Computed values

Formula & Space group & System & Functional & Remark & Result \\
\hline
HfO2 & Pca21 & Sr on Hf's site, net spin 2 μB at charge +2 and 1 μB at charge +1, in a metastable form at charge +1 & HSE & the same atoms are lower as another defect; from an extrapolated curve; such values missed their lab check & relaxation energy in charge state +2, from the equilibrium geometry of charge state +1 1.16 eV; Huang–Rhys factor in charge state +2, starting from the geometry of charge state +1 34 \\
4H-SiC & P63mc & Mg on Si's site next to P on C's site, on the quasi-cubic site of C and the quasi-cubic site of Si, net spin 1 μB at charge 0 and 0 μB at charge -1 & DD-r2SCAN & such values missed their lab check & relaxation energy in charge state 0, from the equilibrium geometry of charge state -1 0.38 eV; Huang–Rhys factor in charge state 0, starting from the geometry of charge state -1 6.0; effective vibrational quantum ħΩ at charge 0 along the generalized coordinate Q between charge states 0 and -1 57 meV; relaxation energy in charge state -1, from the equilibrium geometry of charge state 0 0.44 eV; Huang–Rhys factor in charge state -1, starting from the geometry of charge state 0 6.4; effective vibrational quantum ħΩ at charge -1 along the generalized coordinate Q between charge states 0 and -1 62 meV \\
β-Si3N4 & - & C–C defect pair (CSi–CSi), spin magnetic moments of 0 and 1 μB in charge states 0 and -1, respectively, metastable in charge state -1 & HSE & one charge is never the lowest (negative U); the pair isn't bound at some charges; such values missed their lab check & relaxation energy in charge state 0, from the equilibrium geometry of charge state -1 1.09 eV; Huang–Rhys factor in charge state 0, starting from the geometry of charge state -1 12; effective vibrational quantum ħΩ at charge 0 along the generalized coordinate Q between charge states 0 and -1 89 meV; relaxation energy in charge state -1, from the equilibrium geometry of charge state 0 0.78 eV; Huang–Rhys factor in charge state -1, starting from the geometry of charge state 0 9.1; effective vibrational quantum ħΩ at charge -1 along the generalized coordinate Q between charge states 0 and -1 76 meV \\